Simulation summary

With rev-vdW-DF2, we obtain for trititanium pentoxide (space group C2/m, #12) a highest phonon wavenumber, LO-TO splitting not included of 676 1/cm, a zero-point vibrational energy (ZPVE) of 0.068 eV atom⁻¹ and a lattice vibrational entropy at T = 298 K per mol of formula units of 134.3 J/(mol K).